With HSE06 hybrid DFT, we obtain for the Zr-In pair (Zr_{Hf}–In_{Hf}) in monoclinic HfO2 (charge +1, spin 1, about C1 symmetry, nucleus: O with 1 Zr at 2.04 Å and 2 Hf at 2.08 to 2.16 Å, 2.67 Å from the atom with the most spin) an oxygen-17 hyperfine interaction tensor eigenvalue closest to zero of 0.33 MHz, an intermediate-magnitude principal value of the ¹⁷O hyperfine tensor of 0.60 MHz, a ¹⁷O principal hyperfine coupling constant (largest in magnitude) of -20.2 MHz and a core-polarization contribution to the ¹⁷O isotropic hyperfine coupling constant of 5.80 MHz. With r2SCAN meta-GGA, we obtain for an isolated [0001] wire in vacuum, 1 nm in diameter, of Re (P63/mmc, no. 194) (24 atoms per repeat, 300 K, current along the wire) (remark: not checked against measurements) a G_ball of 9.22 G₀, a G_ballistic/A of 0.903 ×10¹⁵ S/m², a ratio of ballistic conductance per cross-sectional area to that of the bulk of 0.598 and a conductivity normalised by its bulk value at the same constant τ of 0.405. With RPBE//rev-vdW-DF2, we obtain for HI adsorbed on the Ir(111) surface with 3.1 preadsorbed acetylacetonate ligands per nm² (1.61 nm² cell, acac: acetylacetonate) (remark: the same calculation in rev-vdW-DF2 missed its lab check on clean surfaces; the layer has a lower arrangement that the search missed; the search may have missed a lower arrangement of the layer) a ΔE_ads (negative for stable adsorption) of 0.15 eV. With DD-PBE0 on r2SCAN geometries, we obtain for gallium interstitial in amorphous Al3O3N (charge +3, Fermi level at mid-gap, mean over cells' lowest sites) (remark: not checked against measurements; a learned potential made the glass) an incorporation energy relative to an isolated Ga atom of -1.37 eV. Calculations on the H-Si pair (H_{i}–Si_{Al}) in θ-Al2O3 (charge +1, spin 1/2, on the Al site with 4 O at a mean 1.77 Å, about C1 symmetry, nucleus: O with 1 H at 1.41 Å and 3 Al at 1.80 to 1.94 Å, 1.41 Å from the atom with the most spin) with HSE06 hybrid DFT (remark: this charge is never the stable one; the sign means little, as η is near 1) yield a ¹⁷O quadrupolar coupling constant CQ of 0.97 MHz and an asymmetry parameter η of 0.97. Calculations on one impact of a neutral 15 eV Ar atom on Cl/Si(100) at a coverage of 10.2 atoms/nm² (starting from the clean p(2×2) buckled-dimer surface) (incident along the normal, on a line that passes 1.55 Å from Cl 0.7 Å below the top and 1.81 Å from Cl 1.9 Å below the top, slab at 0 K, depths below the host's highest atom, negative above it) with r2SCAN molecular dynamics (remark: the total energy wasn't well conserved; one trajectory, not a mean) yield a PE gain (t = 43.7 fs) of 3.78 eV, a PE gain (t = 55.7 fs) of 4.64 eV, a PE gain (t = 138.7 fs) of 9.83 eV, a PE gain (t = 297.7 fs) of 7.48 eV, a PE gain (t = 423.7 fs) of 7.38 eV and a PE gain (t = 555.7 fs) of 4.84 eV. Calculations on zinc blende GaN with Sr on 4.17% of the cation sites and Ge on 4.17% of the cation sites (stress-free, one quasi-random Ga44Sr2Ge2N48 cell) with HSE06 on r2SCAN+rVV10 geometries (remark: not checked against measurements) yield a valence band offset relative to the wurtzite phase (anion-aligned) of 0.48 eV and a conduction-band offset relative to the wurtzite phase, aligned at the anions of -0.19 eV. With LAK on r2SCAN geometries, we obtain for an O atom (bonded to 3 Ga; 3.17 Å from the defect) at an O vacancy (charge +2; the missing O was bonded to 2 Ga and 1 Zn; nearest metals Ga at 2.0 Å, Ga at 2.4 Å, Zn at 2.9 Å, Ga at 3.0 Å and Zn at 3.7 Å) in a-Ga-Zn-O (cation ratio Ga:Zn = 2:1) (remark: such values missed their lab check; a learned potential made the glass; includes a lasting rearrangement of the glass) an oxygen-17 quadrupolar coupling C_Q of 4.80 MHz. With r2SCAN ΔSCF on r2SCAN+rVV10 geometries, we obtain for an N atom (in NH2; bonded to 2 H, and to 2 Ni of the surface) of the adsorbed product of the step NH3 → NH2* + H* (NH3 dissociates at a bond to H) on bare Ni(111) (coverage 1.20 per nm²) (remark: not checked against measurements; the product may have lower forms) a shift in N 1s core ionisation energy (binding energy plus adsorbate-free surface work function) relative to nitrogen attached to 3 H in NH3 gas of -2.86 eV, a nitrogen 1s chemical shift (initial-state part, relative to nitrogen bonded to 3 H in NH3 vapour, after adding the work function of the surface without adsorbates) of 1.71 eV and a final-state (FS) term of the N 1s CLS (ref. N bound to 3 H in NH3 gas, adsorbate-free surface WF added) of -4.57 eV. With r2SCAN+rVV10 on r2SCAN geometries, we obtain for an extra W atom in amorphous Zr2Al2O7 (charge 0, mean over cells) (remark: not checked against measurements; a learned potential made the glass; an electronic state is unsure; a lower path may be missing) a barrier to diffuse 10 Å from its lowest-energy site of 3.79 eV. With r2SCAN+rVV10, we obtain for the band of the antisymmetric Mo-N stretch of NH2 bonded to two Mo (2 modes per cell) at the reacting site after the step N2H4 → NH2* + NH2* (N2H4 dissociates at its N-N bond) on bare Mo(110) surface (1.1 nm² cell) (remark: such values missed their lab check in r2SCAN+rVV10; the product may have lower forms) a harmonic wave number of the lowest-energy mode in the band of 334 cm-1 and an upper end of the band's harmonic frequency range of 341 cm-1. Calculations on the reaction N-SiCl3* + NH2 → N-SiCl2(NH2)* + Cl (ligand's substitution by a radical; following N-H* + SiCl4 → N-SiCl3* + HCl; the grafted Si is bonded to one NH of the surface) on β-Si3N4(0001) with 6.0 NH2 and 6.0 NH per nm² (1.50 nm² cell) with HSE06-D3(BJ)//r2SCAN+rVV10 with a ωB97M-V cluster correction (remark: not checked against measurements) yield an energy of the separated products relative to the separated reactants of 0.01 eV. With r2SCAN+rVV10, we obtain for CH4 over fluorinated m-ZrO2(001) (7.5 F_br per nm²) (coverage 0.93 per nm², intact) a q_ads (Bader, net) of 0.02 e and a VL shift upon adsorption of -0.25 eV. Calculations on the gas-phase ligand exchange Ga(C2H5)3 + Ga(CH3)3 → Ga(C2H5)2(CH3) + Ga(C2H5)(CH3)2 with CCSD(T)//ωB97X-D3(BJ) (remark: not checked against measurements) yield a ΔH of reaction at 298 K of -0.4 kJ mol⁻¹. With RPBE//r2SCAN+rVV10, we obtain for the reaction Ga(C2H5)* + 2 F* → GaF2(C2H5)(g) at the added Ga atom (originally bonded to 6 F) on GaF3(01-12) with one added GaF3 unit (2.01 nm² cell) (remark: not checked against measurements) an energy cost of releasing the etch product from the surface into the gas phase of 1.04 eV. Calculations on the reaction O-SiH(NMe2)2* + NH3 → O-Si(NH2)(NMe2)2* + H2 (co-reactant's ligand exchange; following O-H* + SiH(NMe2)3 → O-SiH(NMe2)2* + HNMe2; the grafted Si is bonded to one O of the surface) on α-cristobalite SiO2(101) with 4.9 single silanols per nm² (1.63 nm² cell) with HSE06-D3(BJ)//r2SCAN+rVV10 with a CCSD(T) cluster correction (remark: r2SCAN+rVV10 missed its lab check on barriers; a higher saddle may lie on the way) yield an activation energy Ea measured from the adsorbed state of 1.89 eV, a relative energy of the TS (separated reactants = 0) of 1.25 eV and an activation barrier for the reverse reaction, starting from the adsorbed products of 1.41 eV. With r2SCAN with HSE06 band edges, we obtain for an interstitial N atom (N_{i}) in inverse spinel O4SnZn2 (P4122, no. 91) (remark: a lower state may be missing; the host's gap may be too narrow) an ε(+/2+) − Ev of 1.29 eV, an Ec − ε(+/2+) of 1.98 eV, an ε(0/+) − Ev of 2.22 eV and an Ec − ε(0/+) of 1.05 eV. Calculations on the aqueous oxidation of the Ge-Ge bond of Ge(OGeH3)2(GeH3)-GeH3 (a cluster model of germanium under its native oxide) by HO2⁻ (3 further explicit waters, etchant at 1 mol/L, multistep oxidation) with PBE0-D3(BJ)/SMD//B3LYP-D4 (remark: this method missed its lab check) yield a relative Gibbs energy of the pre-reactive complex (25 °C, separated reactants as zero) of 21.2 kJ mol⁻¹, a ΔG(INT) vs. separated reactants (adduct, 25 °C) of 21.2 kJ mol⁻¹, a G(TS2) − G(separated reactants) at 25 °C (TS2: Ge–O formation, Ge–Ge and O–O cleavage) of 62.6 kJ mol⁻¹ and a relative Gibbs energy of the post-reaction complex (25 °C, separated reactants as zero) of -350.2 kJ mol⁻¹. Calculations on Al on Hf's site in a stack of amorphous HfO2 between TiN(001) electrodes (5.2 Å from the electrode's outer plane at interface 1, in the amorphous HfO2, at a site bonded to 6 O, 8.6×10¹³ per cm²) with LAK (remark: one site in one model) yield a defect charge state with EF aligned to the electrode Fermi level of -1 e, a defect-to-electrode electron transfer (Bader charge analysis) of -0.47 and a QTAIM atomic charge of Al of 2.60 e. Calculations on a C atom (bonded to 3 H and N; C-N 1.45 Å; one of 8 alike) of intact adsorbed Ta(NMe2)5 on clean (010)-oriented NiSi surface (Pnma convention, b shorter than a and c) (coverage 0.44 per nm²) with PBEsol ΔSCF on r2SCAN+rVV10 geometries (remark: not checked against measurements; the thin slab distorts; the surface is metastable, as it has a lower form; at best metastable, as a reacted form is lower; the hole is probably overscreened in this small cell; a charge-transfer final state, so the main line may lie higher) yield a C 1s binding energy plus the adsorbate-free surface's work function, minus the 1s binding energy of C bonded to 3 H and N in gas-phase Ta(NMe2)5 of 0.87 eV. With r2SCAN meta-GGA, we obtain for ZrO2 (polar orthorhombic, No. 29) doped with V on 6.25% of cation sites and N on 3.12% of anion sites (stress-free, one quasi-random Zr30V2O62N2 cell) (remark: not checked against measurements) a computed band gap Eg (counting any defect levels) of 2.4 eV. With GGA-PBEsol, we obtain for P42/nmc-phase ZrO2 whose cation sites are 6.25% Eu and whose O sites are 1.56% vacant, the vacancies compensating the dopant (stress-free, one quasi-random Zr30Eu2O63 cell) (remark: the same calculation in r2SCAN+rVV10 missed its lab check) a mean strain-clamped static permittivity, electronic plus ionic of 44.0, an ε_min^S (static, smallest principal value) of 23.2, an intermediate principal value of the clamped static dielectric tensor of 52.8 and a largest principal static dielectric constant at fixed strain of 56.0. Calculations on a bilayer of H-WSeTe (Se-W-Te from the bottom) on H-WSeTe (Te-W-Se from the bottom) sliding from AbA BcB to AbA CaC stacking (sites lettered from the bottom, anions in capitals) with DFT-LDA (remark: not checked against measurements; the LDA lacks long-range dispersion) yield an Eb of 13.86 meV Å⁻². With HSE06-D3(BJ)//r2SCAN+rVV10, we obtain for the reaction O-H* + AlMe3 → O-AlMe2* + CH4 (first ligand exchange) on hydroxylated hexagonal La2O3(0001) with a surface OH concentration of 10.0 × 10¹⁴ cm⁻² (1.20 nm² cell) (remark: r2SCAN+rVV10 missed its lab check on barriers) an Ea from the adsorbed state of 0.74 eV and a saddle-point energy relative to the separated reactants of -1.73 eV.